| compound | space group | system | method | remark | result |
|---|---|---|---|---|---|
| RbCdGeAs2 | P-1 | -3.6% uniaxial strain along [100] | LDA | - | mh* (harmonic average over directions) 0.779 m_0 |
| Fe3CuZn4 | Im-3m | - | GGA-PBEsol | not the ground state | cell volume per atom 12.1 Å³ per atom |